{"compound": "NaHSe", "space_group": "Ama2", "method": "DFT-PBEsol", "density ρ [g/cc]": 2.680, "average nearest-neighbor distance [Å]": 1.970, "average distance d_avg from Na to the 4 nearest atoms [Å]": 2.934}
{"compound": "Pt₃Cu₄", "space_group": "C2/m, no. 12", "system": "(1 0 0) surface plane, 10.4 Å thick film", "method": "EAM (force field)", "E_surf [J/m2]": 2.31}
{"compound": "Sc₆Te₃SeS₂", "space_group": "C2/m, no. 12", "method": "DFT-PBEsol", "remark": "without LO-TO splitting", "highest-frequency Γ mode without LO–TO splitting [cm^-1]": 357}
{"compound": "ordered GaP₀.₅As₀.₅", "space_group": "Pmc2₁, no. 26", "method": "MACE-MPA-0 (machine-learned potential)", "mean atomic volume [Å3/atom]": 22.3}
{"compound": "Hf₂TiNi₂", "space_group": "Immm, no. 71", "method": "DFT-PBEsol", "mean atomic volume [Å3/atom]": 16.0}
{"compound": "UNi₂Sn", "space_group": "Fm3̄m, no. 225", "system": "V(Sn)×, 32-site supercell, all Δμ = 0 relative to the elemental phases", "method": "vdW-DF2", "remark": "doubtful: it includes the strain energy of another functional's geometry", "defect formation enthalpy ΔHf [eV]": 1.45}
{"compound": "Sc2CoAl4Ge2", "space_group": "I4/mmm", "method": "PET-OMat-S (machine-learned potential)", "mean atomic volume [Å3/atom]": 17.1}
{"compound": "CaGeO3 perovskite", "space_group": "Pnma", "system": "Cr substituting for Ge, 1 in 8", "method": "DFT-PBEsol", "net μ_spin per cell [μ_B]": 2, "largest single-site spin moment (m_max) [μ_B]": 1.681}
{"compound": "PuCo₂", "space_group": "Fd3̄m, no. 227", "system": "Ru(Co), x_Ru = 25%", "method": "DFT-PBEsol", "remark": "doubtful", "density of states within about 0.4 eV of the Fermi energy [states/eV per atom]": 2.232, "spin polarisation near the Fermi level [%]": 68.66, "net μ_spin per cell [μ_B]": 6.786, "largest single-site spin moment (m_max) [μ_B]": 4.498}
{"compound": "AuSb", "space_group": "Pnma, no. 62", "system": "(0 0 1) surface plane, 11.2 Å thick film", "method": "hybrid DFT (HSE06)", "calculated electronic band gap [eV]": 0.00}
{"compound": "Sc₄Os₇Ge₆", "space_group": "Im3̄m, no. 229", "system": "Ti(Sc), 1-in-8 replacement", "method": "DFT (r2SCAN)", "lattice constant a [Å]": 8.125, "⟨d⟩ from the doped site to its 12 NNs [Å]": 2.856, "atomic volume change ΔΩ/Ω0 [%]": -0.437}
{"compound": "Na₂ThAg₂Se₄", "space_group": "C2/m, no. 12", "method": "DFT (r2SCAN)", "mean atomic volume [Å3/atom]": 25.4}
{"compound": "K₂P₃", "space_group": "Fmmm, no. 69", "system": "Pᵢ×, supercell of 30 atoms, under phosphorus-rich conditions", "method": "DFT (LDA)", "remark": "doubtful: it includes the strain energy of another functional's geometry", "defect formation enthalpy ΔHf [eV]": 0.94}
{"compound": "Ti₂TaNbC₄", "space_group": "Pmmm, no. 47", "system": "Ta(Ti)×, 32-site supercell, all Δμ = 0 relative to the elemental phases", "method": "DFT-PBEsol", "defect formation enthalpy ΔHf [eV]": 0.48}
{"compound": "TiSn₃S₄Te₄", "space_group": "C2/m, no. 12", "method": "r²SCAN+D3(BJ)", "density of states within about 0.4 eV of the Fermi energy [states/eV per atom]": 0.336}
{"compound": "YLuLa₆O₂", "space_group": "Pmma, no. 51", "method": "hybrid DFT (HSE06)", "remark": "doubtful: it includes the strain energy of another functional's geometry", "ΔEf [eV per atom]": -1.16}
{"compound": "YSc₂AlInN₅", "space_group": "C2/m, no. 12", "method": "SevenNet-0 (machine-learned potential)", "isotropic shear modulus μ (Hill approximation) [GPa]": 91.98, "Hill Young's modulus EH [GPa]": 236.8, "largest normal-mode wavenumber at the simulation cell's Brillouin-zone center [cm^-1]": 634.6, "E_mix (ref. YSc₂In₂N₅ and YSc₂Al₂N₅, both C2/m) [meV/atom]": 3.659, "Voigt-Reuss-Hill Poisson ratio ν_VRH": 0.287, "aggregate compressional wave velocity VP [km/s]": 7.519}
{"compound": "FeNiSe4", "space_group": "P21/c", "system": "(010) surface, 11.6 Å film", "method": "hybrid DFT (HSE06)", "remark": "doubtful: the run may have ended in a false, metastable or unconverged electronic or spin state", "magnetic moment [μB/atom]": 0.17}
{"compound": "Rh₄NiZnIn₂", "space_group": "P4/mmm, no. 123", "method": "DFT (r2SCAN)", "density of states within about 0.4 eV of the Fermi energy [states/eV per atom]": 0.520, "spin polarisation near the Fermi level [%]": -51.73, "largest single-site spin moment (m_max) [μ_B]": 1.147}
{"compound": "MoSeTe", "space_group": "P6₃mc, no. 186", "system": "2D slab, 1 monolayer", "method": "hybrid DFT (HSE06)", "remark": "doubtful", "E_vac − E_CBM [eV]": 4.12}
{"compound": "ScRhAu₂", "space_group": "I4̄m2, no. 119", "system": "(1 0 0) surface plane, 4.0 Å thick film", "method": "DFT (r2SCAN)", "average nearest-neighbor distance [Å]": 2.666, "film thickness t from the outermost nuclear positions [Å]": 3.563, "shortest interatomic distance [Å]": 2.622}
{"compound": "Hf₂Nb₃C₂N₃", "space_group": "C2/m, no. 12", "system": "(1 0 0) surface plane, 4.6 Å thick film", "method": "r²SCAN+SOC", "work function Φ [eV]": 4.69}
{"compound": "AgCu₉", "space_group": "P4/m, no. 83", "method": "SOGGA", "density of states within about 0.4 eV of the Fermi energy [states/eV per atom]": 0.283}
{"compound": "SrIn₂Bi", "space_group": "Pmmn, no. 59", "system": "(1 0 0) surface plane, 9.7 Å thick film", "method": "hybrid DFT (HSE06)", "density of states within about 0.2 eV of the Fermi energy [states/eV per atom]": 0.261}
{"compound": "β-BaV₂P₄O₁₄", "system": "S(O) (site 5 of 7), 1-in-28 replacement", "method": "DFT-PBEsol", "net μ_spin per cell [μ_B]": 8, "largest single-site spin moment (m_max) [μ_B]": 1.659}
{"compound": "AuCu₃", "space_group": "Pmmm, no. 47", "system": "(1 1 0) surface plane, 6.4 Å thick film", "method": "DFT-PBEsol", "work function Φ [eV]": 5.06}
{"compound": "RuRhPtAl₃", "space_group": "Amm2, no. 38", "method": "DFT (LDA)", "density of states within about 0.2 eV of the Fermi energy [states/eV per atom]": 0.223}
{"compound": "FrNa2P", "space_group": "Pmmn", "system": "(100) surface, 7.4 Å film", "method": "hybrid DFT (HSE06)", "calculated electronic band gap [eV]": 0.22}
{"compound": "BaSrMgPd", "space_group": "R3m, no. 160", "system": "(112̄0) surface plane, 4.6 Å thick film", "method": "hybrid DFT (HSE06)", "calculated electronic band gap [eV]": 0.00}
{"compound": "Ba3InSb2O9", "space_group": "P-3m1", "system": "neutral Sb vacancy, 45-atom cell, from the pure elements", "method": "MACE-MPA-0 (machine-learned potential)", "defect formation enthalpy ΔHf [eV]": 4.82}
{"compound": "FePtNi₂", "space_group": "I4/mmm, no. 139", "system": "Pt(Ni)× (site 2 of 2), 48-site supercell, all Δμ = 0 relative to the elemental phases", "method": "DFT (r2SCAN)", "defect formation enthalpy ΔHf [eV]": -0.07}
{"compound": "Pd2AgSn", "space_group": "Fm-3m", "system": "(110) surface, 9.0 Å film", "method": "MACE-MPA-0 (machine-learned potential)", "E_surf [J/m2]": 0.78}